Task: estimate the r2SCAN+rVV10 with HSE06 band edges result for a nitrogen atom occupying a sulfur lattice site (NS) in rock-salt SrS (Fm-3m, #225).
Answer: no. of unpaired electrons for defect charge +3 2

Q: What does DFT (r2SCAN) give for Ir-193 Moessbauer spectrometry of monoclinic Hf2NiIr (P21/m, #11)?
A: The ΔE_Q(Ir) is 3.86 mm/s, the electric field gradient (EFG) V_zz at iridium nuclei is 25.0 ×10²¹ V/m² and the EFG asymmetry parameter η at the Ir site is 0.05.

Q: What does DFT (r2SCAN) give for rhombohedral Ca2Ir3Ga (R-3m, #166)?
A: The absolute value of the nuclear quadrupole coupling constant of iridium is 520 MHz and the highest zero-field quadrupole resonance frequency of the Ir nuclei is 263 MHz.

Q: What does r2SCAN+rVV10 with HSE06 band edges give for a BiTeBr/MoTe2 van der Waals heterostructure (remark: unreliable, as it has next to no gap; this method failed a lab check: barrier for holes)?
A: The VBM of MoTe2 relative to BiTeBr is 1.745 eV.

Task: estimate the DFT (r2SCAN) result for tetragonal Y2PtAl8 (P4/mmm, #123).
Answer: electric field gradient (EFG) V_zz at platinum nuclei 6.68 ×10²¹ V/m² and EFG asymmetry parameter η at the Pt site 0.00

Task: estimate the r2SCAN+rVV10 result for an I41md NbP(001)/P-1 HfZrO4(001) [baddeleyite (001)] stack.
Answer: interfacial dipole energy 0.34 eV

Task: estimate the DFT (r2SCAN) result for tetragonal Zr2AuIn (P4/mmm, #123).
Answer: electric field gradient (EFG) V_zz at gold nuclei -18.0 ×10²¹ V/m² and EFG asymmetry parameter η at the Au site 0.00

Task: estimate the hybrid DFT (HSE06) result for rhombohedral Ba3YMnS6 (R-3c, #167).
Answer: calculated bandgap 0.13 eV

Task: estimate the DFT (r2SCAN) result for Pd3Pt5 (P4/mmm).
Answer: universal anisotropy index A^U 0.81

Q: What does HSE06 with spin–orbit coupling give for HgCdTeS (R3m)?
A: The thermopower of the undoped material at 300 K assuming DOS-proportional scattering is -52 μV/K, the thermopower of the undoped material at 600 K assuming DOS-proportional scattering is -50 μV/K and the thermopower of the undoped material at 900 K assuming DOS-proportional scattering is -51 μV/K.

Task: estimate the hybrid DFT (HSE06) result for a niobium atom occupying a titanium lattice site (NbTi) in monoclinic RbTi2Br9 (P2/c, #13).
Answer: (1-/0) thermodynamic transition level below the conduction band edge 0.39 eV

Task: estimate the hybrid DFT (HSE06) result for the hafnium–calcium complex (HfAl–CaLa) in rhombohedral LaAlO3.
Answer: pair binding energy (E_F at the VBM, isolated defects minus complex) 0.02 eV, pair binding energy (E_F at midgap, isolated defects minus complex) 0.24 eV and pair binding energy (E_F at the CBM, isolated defects minus complex) 0.24 eV

Task: estimate the r2SCAN with spin–orbit coupling result for hexagonal GaS (P-6m2, #187).
Answer: σ/τ at zero doping and T = 900 K 8.4e-05 ×10¹⁸ per Ω m s

Q: What does r2SCAN with HSE06 band edges give for Ba on Cu's site in BaCu2O2 (I41/amd) (remark: further charges may be stable)?
A: The (0/1+) thermodynamic transition level above the valence band edge is 2.56 eV and the (0/1+) thermodynamic transition level below the conduction band edge is 0.02 eV.

Task: estimate the DD-RSH-CAM result for interstitial Mo in 3R-MoSe2 (R3m) (remark: further charges may be stable).
Answer: (2+/3+) thermodynamic transition level above the valence band edge 0.17 eV, (2+/3+) thermodynamic transition level below the conduction band edge 1.20 eV, (1+/2+) thermodynamic transition level above the valence band edge 0.57 eV and (1+/2+) thermodynamic transition level below the conduction band edge 0.80 eV

Task: estimate the DFT (r2SCAN) result for monoclinic Sr2ZnRhO6 (P21/c, #14) (T = 300 K).
Answer: intragranular κ_lat along the a axis (grain size 100 nm) 2.1 W/m·K, grain-interior phonon thermal conductivity parallel to b at 100 nm grain size 2.1 W/m·K and intragrain lattice thermal conductivity along c for a grain size of 100 nm 2.0 W/m·K